r2SCAN meta-GGA predicts that SnNi7P2 [#139] has a formation energy of -0.41 eV/atom.
r2SCAN meta-GGA predicts that RhCaAsO6 [#163] has an average Bader charge of Ca of 1.68 e, an average Bader charge of Rh of 1.82 e, an average Bader charge of As of 2.85 e and an average Bader charge of O of -1.06 e.
r2SCAN meta-GGA gives SnRh6Sb [#225] a total DOS at the Fermi energy calculated with SOC of 0.83 per eV per atom.
r2SCAN meta-GGA gives ZnPdIr2Sc4 [#166] a formation energy of -0.91 eV/atom.